Task: estimate the rev-vdW-DF2 result for hexagonal InTaS₂ (P6̄m2).
Answer: ρ 7.13 g/cc, formation energy with respect to competing phases -21 meV per atom and D(EF) 0.36 per eV per atom